When Zr5Pb3Si [P63/mcm] is calculated with r2SCAN, the unscreened plasma energy of free electrons is 2.68 eV, the least unscreened plasma energy over polarisations is 2.14 eV, the lowest plasmon is 16.43 eV, the sunlight absorbed by an opaque piece is 48 %, the daylight through a 10 nm film is 23 % and the width of hyperbolic range is 0.00 eV.

When Y5CuAu4 [P4/mmm] is calculated with r2SCAN, the mean Bader basin volume (Y) is 15.8 Å³, the mean Bader basin volume (Cu) is 25.4 Å³ and the mean Bader basin volume (Au) is 30.4 Å³.